{"compound": "LaYIr4", "space_group": "F-43m", "method": "DFT-PBEsol", "Hill shear modulus [GPa]": 80.95, "VRH Young's modulus [GPa]": 214.6, "elastic stiffness coefficient c11 [GPa]": 288.0, "elastic stiffness coefficient c12 [GPa]": 163.0, "elastic stiffness coefficient c44 [GPa]": 96.26, "isotropically averaged Drude plasma energy [eV]": 2.182}
{"compound": "lithium hexafluoroantimonate", "space_group": "Fm-3m, cubic", "method": "DFT-PBEsol", "Hill shear modulus [GPa]": 15.10, "VRH Young's modulus [GPa]": 38.79, "elastic stiffness coefficient c11 [GPa]": 53.89, "elastic stiffness coefficient c12 [GPa]": 17.97, "elastic stiffness coefficient c44 [GPa]": 13.45}
{"compound": "TiZr2Se3H3I3", "space_group": "Cm, monoclinic", "method": "PET-OMAD-S+D3(BJ) (machine-learned potential)", "Hill shear modulus [GPa]": 36.99, "VRH Young's modulus [GPa]": 90.38, "maximum zone-centre vibrational frequency of the computational cell [cm⁻¹]": 1170, "alloy formation enthalpy from the R3m parent compounds ZrSeHI and TiSeHI [meV atom⁻¹]": 8.815, "Hill-averaged Poisson ratio": 0.222}
{"compound": "IrW2Ta2", "space_group": "I4/mmm, tetragonal", "method": "PET-OMat-S (machine-learned potential)", "Hill shear modulus [GPa]": 74.24, "VRH Young's modulus [GPa]": 203.3, "elastic stiffness coefficient c11 [GPa]": 325.7, "elastic stiffness coefficient c12 [GPa]": 250.8, "elastic stiffness coefficient c13 [GPa]": 205.1, "elastic stiffness coefficient c33 [GPa]": 357.0}
{"compound": "Mg6SeS5", "space_group": "P-62m, hexagonal", "method": "PET-OMAD-S (machine-learned potential)", "Hill shear modulus [GPa]": 40.83, "VRH Young's modulus [GPa]": 103.3, "maximum zone-centre vibrational frequency of the computational cell [cm⁻¹]": 392.5, "alloy formation enthalpy from the P63/mmc parent compounds MgSe and MgS [meV atom⁻¹]": 6.402, "Hill-averaged Poisson ratio": 0.265, "longitudinal sound velocity v_l (polycrystalline) [km s⁻¹]": 6.560}
{"compound": "Sn2PtSe6", "space_group": "R-3, rhombohedral", "method": "rVV10", "Hill shear modulus [GPa]": 20.33, "VRH Young's modulus [GPa]": 51.74, "elastic stiffness coefficient c11 [GPa]": 110.9, "elastic stiffness coefficient c12 [GPa]": 29.88, "elastic stiffness coefficient c13 [GPa]": 25.29}
{"compound": "Hf2ZrCuN", "space_group": "P4/mmm", "method": "PET-OMat-S (machine-learned potential)", "Hill shear modulus [GPa]": 82.14, "VRH Young's modulus [GPa]": 210.2, "elastic stiffness coefficient c11 [GPa]": 308.4, "elastic stiffness coefficient c12 [GPa]": 95.30, "elastic stiffness coefficient c13 [GPa]": 81.75, "elastic stiffness coefficient c33 [GPa]": 298.1}
{"compound": "Ni2LaCaSi4", "space_group": "Amm2, orthorhombic", "method": "SevenNet-l3i5 (machine-learned potential)", "Hill shear modulus [GPa]": 40.74, "VRH Young's modulus [GPa]": 108.0, "Hill-averaged Poisson ratio": 0.326, "longitudinal sound velocity v_l (polycrystalline) [km s⁻¹]": 5.705, "polycrystalline shear wave velocity [km s⁻¹]": 2.902, "Debye characteristic temperature from elastic data [K]": 372.7}
{"compound": "Zn2AuMg", "space_group": "I4/mmm, tetragonal", "method": "PET-MAD-S 1.6 (machine-learned potential)", "Hill shear modulus [GPa]": 22.71, "VRH Young's modulus [GPa]": 62.24, "elastic stiffness coefficient c11 [GPa]": 113.8, "elastic stiffness coefficient c12 [GPa]": 83.48, "elastic stiffness coefficient c13 [GPa]": 64.89, "elastic stiffness coefficient c33 [GPa]": 86.04}
{"compound": "Co3Mn3Zr3SiGe2", "space_group": "Imm2, orthorhombic", "method": "MACE-MPA-0 (machine-learned potential)", "Hill shear modulus [GPa]": 62.10, "VRH Young's modulus [GPa]": 163.9, "maximum zone-centre vibrational frequency of the computational cell [cm⁻¹]": 309.6, "alloy formation enthalpy from the F-43m parent compounds ZrMnCoGe and ZrMnCoSi [meV atom⁻¹]": 2.647, "Hill-averaged Poisson ratio": 0.319, "longitudinal sound velocity v_l (polycrystalline) [km s⁻¹]": 5.491}
{"compound": "Mo7Nb", "space_group": "I4/mmm, tetragonal", "method": "PET-OMat-S (machine-learned potential)", "Hill shear modulus [GPa]": 102.5, "VRH Young's modulus [GPa]": 269.1, "elastic stiffness coefficient c11 [GPa]": 368.7, "elastic stiffness coefficient c12 [GPa]": 199.6, "elastic stiffness coefficient c13 [GPa]": 147.6, "elastic stiffness coefficient c33 [GPa]": 418.8}
{"compound": "ThCaRb2O4", "space_group": "P2/m, monoclinic", "method": "MACE-MPA-0 (machine-learned potential)", "Hill shear modulus [GPa]": 37.70, "VRH Young's modulus [GPa]": 94.96, "Hill-averaged Poisson ratio": 0.259, "longitudinal sound velocity v_l (polycrystalline) [km s⁻¹]": 4.578, "polycrystalline shear wave velocity [km s⁻¹]": 2.610, "Debye characteristic temperature from elastic data [K]": 323.5}
{"compound": "hafnium germanate", "space_group": "Pmmm, orthorhombic", "method": "PET-OMAD-S (machine-learned potential)", "Hill shear modulus [GPa]": 72.03, "VRH Young's modulus [GPa]": 193.9, "Hill-averaged Poisson ratio": 0.346, "longitudinal sound velocity v_l (polycrystalline) [km s⁻¹]": 6.223, "polycrystalline shear wave velocity [km s⁻¹]": 3.019, "Debye characteristic temperature from elastic data [K]": 453.7}
{"compound": "PtLaBN", "space_group": "P4/nmm, tetragonal", "method": "MACE-MPA-0 (machine-learned potential)", "Hill shear modulus [GPa]": 64.41, "VRH Young's modulus [GPa]": 167.7, "elastic stiffness coefficient c11 [GPa]": 206.6, "elastic stiffness coefficient c12 [GPa]": 106.6, "elastic stiffness coefficient c13 [GPa]": 91.61, "elastic stiffness coefficient c33 [GPa]": 281.2}
{"compound": "CdSn4Te5", "space_group": "I4/m, tetragonal", "method": "PET-OMat-S (machine-learned potential)", "Hill shear modulus [GPa]": 18.65, "VRH Young's modulus [GPa]": 48.43, "Hill-averaged Poisson ratio": 0.298, "longitudinal sound velocity v_l (polycrystalline) [km s⁻¹]": 3.200, "polycrystalline shear wave velocity [km s⁻¹]": 1.715, "Debye characteristic temperature from elastic data [K]": 179.4}
{"compound": "SnHgAg2S4", "space_group": "I-42m, tetragonal", "method": "DFT-PBEsol", "Hill shear modulus [GPa]": 15.34, "VRH Young's modulus [GPa]": 42.52, "elastic stiffness coefficient c11 [GPa]": 72.60, "elastic stiffness coefficient c12 [GPa]": 56.16, "elastic stiffness coefficient c13 [GPa]": 56.21, "elastic stiffness coefficient c33 [GPa]": 75.17}
{"compound": "Y2InSc2N5", "space_group": "C2/m, monoclinic", "method": "PET-OMAD-S (machine-learned potential)", "Hill shear modulus [GPa]": 111.9, "VRH Young's modulus [GPa]": 275.6, "Hill-averaged Poisson ratio": 0.232, "longitudinal sound velocity v_l (polycrystalline) [km s⁻¹]": 7.359, "polycrystalline shear wave velocity [km s⁻¹]": 4.349, "Debye characteristic temperature from elastic data [K]": 614.8}
{"compound": "AlNi4CuP", "space_group": "P4/mmm, tetragonal", "method": "SevenNet-0 (machine-learned potential)", "Hill shear modulus [GPa]": 46.25, "VRH Young's modulus [GPa]": 127.3, "elastic stiffness coefficient c11 [GPa]": 219.0, "elastic stiffness coefficient c12 [GPa]": 162.6, "elastic stiffness coefficient c13 [GPa]": 141.6, "elastic stiffness coefficient c33 [GPa]": 222.1}
{"compound": "BiKSSe", "space_group": "R3m, rhombohedral", "method": "PET-MAD-S 1.6 (machine-learned potential)", "Hill shear modulus [GPa]": 21.65, "VRH Young's modulus [GPa]": 54.21, "elastic stiffness coefficient c11 [GPa]": 69.57, "elastic stiffness coefficient c12 [GPa]": 20.26, "elastic stiffness coefficient c13 [GPa]": 23.42, "elastic stiffness coefficient c33 [GPa]": 55.42}
{"compound": "ZnRhMg", "space_group": "Pm, monoclinic", "method": "PET-MAD-S 1.6 (machine-learned potential)", "remark": "doubtful", "Hill shear modulus [GPa]": 37.57, "VRH Young's modulus [GPa]": 101.5, "Hill-averaged Poisson ratio": 0.351, "longitudinal sound velocity v_l (polycrystalline) [km s⁻¹]": 4.759, "polycrystalline shear wave velocity [km s⁻¹]": 2.283, "Debye characteristic temperature from elastic data [K]": 311.3}
{"compound": "AlInSc2C", "space_group": "P4/mmm, tetragonal", "method": "PET-OMAD-S (machine-learned potential)", "Hill shear modulus [GPa]": 76.23, "VRH Young's modulus [GPa]": 184.3, "elastic stiffness coefficient c11 [GPa]": 222.7, "elastic stiffness coefficient c12 [GPa]": 23.40, "elastic stiffness coefficient c13 [GPa]": 66.87, "elastic stiffness coefficient c33 [GPa]": 189.6}
{"compound": "PdC2", "space_group": "Pa-3, cubic", "method": "SevenNet-l3i5 (machine-learned potential)", "Hill shear modulus [GPa]": 37.13, "VRH Young's modulus [GPa]": 104.1, "elastic stiffness coefficient c11 [GPa]": 295.3, "elastic stiffness coefficient c12 [GPa]": 118.5, "elastic stiffness coefficient c44 [GPa]": 18.90, "Hill-averaged Poisson ratio": 0.402}
{"compound": "Nb4GePN2", "space_group": "P-6m2", "method": "PET-OMat-S (machine-learned potential)", "Hill shear modulus [GPa]": 80.53, "VRH Young's modulus [GPa]": 212.6, "elastic stiffness coefficient c11 [GPa]": 265.9, "elastic stiffness coefficient c12 [GPa]": 128.4, "elastic stiffness coefficient c13 [GPa]": 178.0, "elastic stiffness coefficient c33 [GPa]": 288.4}
{"compound": "InRb2SbTe4", "space_group": "P2/m, monoclinic", "method": "PET-MAD-S 1.6 (machine-learned potential)", "Hill shear modulus [GPa]": 15.09, "VRH Young's modulus [GPa]": 38.28, "Hill-averaged Poisson ratio": 0.268, "longitudinal sound velocity v_l (polycrystalline) [km s⁻¹]": 3.033, "polycrystalline shear wave velocity [km s⁻¹]": 1.707, "Debye characteristic temperature from elastic data [K]": 170.0}
{"compound": "AlPd3", "space_group": "P4/mbm, tetragonal", "method": "SevenNet-l3i5 (machine-learned potential)", "Hill shear modulus [GPa]": 51.92, "VRH Young's modulus [GPa]": 140.5, "elastic stiffness coefficient c11 [GPa]": 245.2, "elastic stiffness coefficient c12 [GPa]": 94.10, "elastic stiffness coefficient c13 [GPa]": 138.5, "elastic stiffness coefficient c33 [GPa]": 204.8}
{"compound": "Ga4In2PAs5", "space_group": "Pmm2, orthorhombic", "method": "DFT-PBEsol", "Hill shear modulus [GPa]": 37.65, "VRH Young's modulus [GPa]": 94.98, "Hill-averaged Poisson ratio": 0.262, "theoretical Vickers hardness (H_v, empirical model) [GPa]": 5.685, "longitudinal sound velocity v_l (polycrystalline) [km s⁻¹]": 4.694, "polycrystalline shear wave velocity [km s⁻¹]": 2.668}
{"compound": "SnY2Se", "space_group": "R-3m, rhombohedral", "method": "PET-OMat-S (machine-learned potential)", "Hill shear modulus [GPa]": 27.03, "VRH Young's modulus [GPa]": 70.29, "elastic stiffness coefficient c11 [GPa]": 85.71, "elastic stiffness coefficient c12 [GPa]": 44.06, "elastic stiffness coefficient c13 [GPa]": 43.06, "elastic stiffness coefficient c33 [GPa]": 96.05}
{"compound": "Hg6SSe4Te", "space_group": "P3m1, trigonal", "method": "Stillinger-Weber (force field)", "Hill shear modulus [GPa]": 17.74, "VRH Young's modulus [GPa]": 47.69, "elastic stiffness coefficient c11 [GPa]": 74.29, "elastic stiffness coefficient c12 [GPa]": 40.05, "elastic stiffness coefficient c13 [GPa]": 37.36, "elastic stiffness coefficient c33 [GPa]": 82.18}
{"compound": "ordered Sc1.5In0.5YN3", "space_group": "P3m1, trigonal", "method": "PET-OMAD-S (machine-learned potential)", "Hill shear modulus [GPa]": 120.7, "VRH Young's modulus [GPa]": 296.9, "elastic stiffness coefficient c11 [GPa]": 359.8, "elastic stiffness coefficient c12 [GPa]": 103.9, "elastic stiffness coefficient c13 [GPa]": 91.56, "elastic stiffness coefficient c33 [GPa]": 357.4}
{"compound": "InTl2Mn3Ti6", "space_group": "Cmmm, orthorhombic", "method": "MACE-MPA-0 (machine-learned potential)", "Hill shear modulus [GPa]": 28.34, "VRH Young's modulus [GPa]": 77.26, "maximum zone-centre vibrational frequency of the computational cell [cm⁻¹]": 222.4, "alloy formation enthalpy from the P4/mmm parent compounds Ti2MnIn and Ti2MnTl [meV atom⁻¹]": 2.286, "Hill-averaged Poisson ratio": 0.363, "longitudinal sound velocity v_l (polycrystalline) [km s⁻¹]": 4.015}
{"compound": "InHg2CuSe4", "space_group": "I-42m, tetragonal", "method": "DFT-PBEsol", "Hill shear modulus [GPa]": 17.98, "VRH Young's modulus [GPa]": 48.79, "elastic stiffness coefficient c11 [GPa]": 69.58, "elastic stiffness coefficient c12 [GPa]": 49.69, "elastic stiffness coefficient c13 [GPa]": 50.36, "elastic stiffness coefficient c33 [GPa]": 72.23}
{"compound": "WScBe2S3O3", "space_group": "P1, triclinic", "method": "DFT-PBEsol", "Hill shear modulus [GPa]": 50.06, "VRH Young's modulus [GPa]": 130.1, "Hill-averaged Poisson ratio": 0.300, "longitudinal sound velocity v_l (polycrystalline) [km s⁻¹]": 5.909, "polycrystalline shear wave velocity [km s⁻¹]": 3.160, "Debye characteristic temperature from elastic data [K]": 447.5}